Computed values

formula, case, functional, remark, change in adsorption energy from the clean surface (positive if weaker) [eV]
(CH3)3CNH2 adsorbed on Rh(111) precovered with 1.3 hfac per nm², "1.57 nm² cell, hfac: hexafluoroacetylacetonate", optB88-vdW//rev-vdW-DF2, the same calculation in rev-vdW-DF2 missed its lab check on clean surfaces; the clean surface's cell may differ in width, -0.50
BH2 on Ir(211) with 1.6 hfac nm⁻² preadsorbed, "1.82 nm² cell, hfac: hexafluoroacetylacetonate", rev-vdW-DF2, this method missed its lab check on clean surfaces; an adsorbed state may be short-lived; the clean surface's cell may differ in width, 0.28
Ru(tmm)(CO)3 adsorbed on Ru(0001) precovered with 7.5 CO per nm², "1.59 nm² cell, tmm: trimethylenemethane", optB88-vdW//rev-vdW-DF2, the same calculation in rev-vdW-DF2 missed its lab check on clean surfaces; an adsorbed state may be short-lived, 0.89
HI adsorbed on the Mo(110) surface with 2.3 preadsorbed acetylacetonate ligands per nm², "1.75 nm² cell, acac: acetylacetonate", RPBE//rev-vdW-DF2, the same calculation in rev-vdW-DF2 missed its lab check on clean surfaces; an adsorbed state may be short-lived; the layer has a lower arrangement that the search missed; the clean surface's cell may differ in width, 0.67
Co(tmeda)Cl2 adsorbed on Si-terminated CoSi2(111) precovered with 2.7 N(CH3)2 per nm², "1.49 nm² cell, tmeda: tetramethylethylenediamine", RPBE//rev-vdW-DF2, "the same calculation in rev-vdW-DF2 missed its lab check on clean surfaces; a bond is so stretched that an adsorbate may be little more than its pieces; includes a transfer of charge that depends on the cell, and is probably overstated; an adsorbed state may be short-lived; it binds differently on the clean surface", 1.32